Simulation summary

Y3Zn2Ga, slab cut parallel to the (110) plane, thickness: approx. 8 Å | DFT (LDA) | density of states within about 0.2 eV of the Fermi level 0.791 states/eV per atom